formula; symmetry; functional; result
SrZn₂O₃; Cmc2₁, No. 36; PBEsol, quasi-harmonic to first order; "mean linear thermal expansion at 300 K by PBEsol 5.5 10⁻⁶/K; mean linear thermal expansion from 300 to 1000 K by PBEsol 6.9 10⁻⁶/K; mean Grüneisen parameter at 300 K by PBEsol 0.73; thermal pressure coefficient at 300 K by PBEsol 1.79 MPa/K; thermal expansion along a at 300 K by PBEsol 3 10⁻⁶/K; thermal expansion along b at 300 K by PBEsol -3.9 10⁻⁶/K"
Tm₂CoIn₈; P4/mmm, No. 123; PBEsol, quasi-harmonic to first order; "mean linear thermal expansion at 300 K by PBEsol 16.0 10⁻⁶/K; mean linear thermal expansion from 300 to 1000 K by PBEsol 16.4 10⁻⁶/K; mean Grüneisen parameter at 300 K by PBEsol 1.85; thermal pressure coefficient at 300 K by PBEsol 3.43 MPa/K"
CrMnSi₂; P2₁, No. 4; PBEsol, quasi-harmonic to first order; "mean linear thermal expansion at 300 K by PBEsol 6.9 10⁻⁶/K; mean linear thermal expansion from 300 to 1000 K by PBEsol 7.65 10⁻⁶/K; mean Grüneisen parameter at 300 K by PBEsol 1.31; thermal pressure coefficient at 300 K by PBEsol 4.09 MPa/K"
Zr₆FeGa₂; P6̄2m, No. 189; PBEsol, quasi-harmonic to first order; "mean linear thermal expansion at 300 K by PBEsol 9.17 10⁻⁶/K; mean linear thermal expansion from 300 to 1000 K by PBEsol 9.8 10⁻⁶/K; mean Grüneisen parameter at 300 K by PBEsol 1.48; thermal pressure coefficient at 300 K by PBEsol 3.16 MPa/K"